DFT results

We ran DFT (r2SCAN) on tetragonal Ni5AsSe2 (I4/mmm) and found that its shear modulus is 21 GPa and its elastic modulus (E) is 52 GPa.
When orthorhombic Fe2Zr3Si3 (Cmcm) is calculated with DFT (r2SCAN), the shear modulus is 95 GPa and the elastic modulus (E) is 234 GPa.
We ran r²SCAN+rVV10 on tetragonal Bi5Ba8Te (I-4) and found that its shear modulus is 16 GPa and its elastic modulus (E) is 40 GPa.
We ran DFT (r2SCAN) on Ti2NbMo2 (R-3m) and found that its shear modulus is 57 GPa and its elastic modulus (E) is 155 GPa.
When cubic In5Se8 (F-43m) is calculated with r²SCAN+rVV10, the shear modulus is 9 GPa and the elastic modulus (E) is 24 GPa.
We ran DFT (r2SCAN) on Mn3FeP4 (Pm) and found that its shear modulus is 123 GPa and its elastic modulus (E) is 280 GPa.
We ran DFT (r2SCAN) on orthorhombic Ta2AlO6 (Cmmm) and found that its shear modulus is 128 GPa and its elastic modulus (E) is 328 GPa.
When orthorhombic Cd3Sr2 (Cmcm) is calculated with DFT (r2SCAN), the shear modulus is 12 GPa and the elastic modulus (E) is 33 GPa.
We ran DFT (r2SCAN) on tetragonal AlRu6Co (P4/mmm) and found that its shear modulus is 116 GPa and its elastic modulus (E) is 304 GPa.
When monoclinic W2HfO8 (C2/c) is calculated with DFT (r2SCAN), the shear modulus is 47 GPa and the elastic modulus (E) is 123 GPa.
When TiMnGa2 (I4/mmm) is calculated with DFT (r2SCAN), the shear modulus is 26 GPa and the elastic modulus (E) is 73 GPa.
When Na2GeTeO6 (R3) is calculated with DFT (r2SCAN), the shear modulus is 49 GPa and the elastic modulus (E) is 126 GPa.
We ran DFT (r2SCAN) on tetragonal WTi3 (P4/mmm) and found that its shear modulus is 34 GPa and its elastic modulus (E) is 94 GPa.
We ran r²SCAN+rVV10 on hexagonal ZnCu6Ge (P-6m2) and found that its shear modulus is 50 GPa and its elastic modulus (E) is 136 GPa.
We ran DFT (r2SCAN) on orthorhombic Al2Mn3B2 (Cmmm) and found that its shear modulus is 98 GPa and its elastic modulus (E) is 230 GPa.
When tetragonal BeCdO2 (I-42d) is calculated with r²SCAN+rVV10, the shear modulus is 60 GPa and the elastic modulus (E) is 161 GPa.